First-principles data

Compound, Case, Method, Remark, Mean bond length of O bound to 3 cations (at the surface) [Å], Mean Bader charge of O bound to 3 cations (at the surface) [e], Mean bond length of O bound to 4 cations (at the surface) [Å], Mean Bader charge of O bound to 4 cations (at the surface) [e], Mean bond length of OH bound to 1 cation (at the surface) [Å], Mean Bader charge of OH bound to 1 cation (at the surface) [e]
freestanding (-111)-oriented monoclinic HfO2 (P21/c) thin film with a thickness of 2 cation layers, H2O uptake: 4 per 44 Å² per face, r2SCAN+rVV10, not checked against measurements, 2.11, -1.31, 2.17, -1.35, 2.15, -0.69